Ca on Zn's site in Zn4SeS3 (P-43m) (an ordered alloy) was studied in DFT (r2SCAN), where its Bader charge of the Ca atom in charge state 0 equals 1.49 e.
The Ca(Ta) defect in orthorhombic tritantalum pentanitride (on the 4c site with 6 N neighbours at a mean 2.08 Å) was studied in DFT (r2SCAN) (remark: this charge state isn't settled), where its Bader charge of the Ca atom in charge state +1 equals 1.52 e, its Bader charge of the Ca atom in charge state 0 equals 1.51 e and its Bader charge of the Ca atom in charge state -3 equals 1.46 e.
A top Ca atom (originally bonded to 7 F) carrying 2 Me2amd (the surface has 2 F fewer; Me2amd = N,N'-dimethylacetamidinate) on CaF2(111) (1.52 nm² cell) was studied in r2SCAN+rVV10 (remark: a state may be metastable), where its atomic charge of Ca from Bader analysis equals 1.67 e, its total Bader charge of the ligands equals -1.57 e, its displacement of the Ca atom away from the surface equals 0.18 Å, its smallest bond length linking the calcium atom to the surface equals 2.30 Å and its number of remaining Ca–surface bonds equals 5.
The Ca(Ga) defect in alpha-gallium sesquioxide was studied in DFT (r2SCAN) (remark: this charge state isn't settled), where its Bader charge of the Ca atom in charge state +3 equals 1.55 e.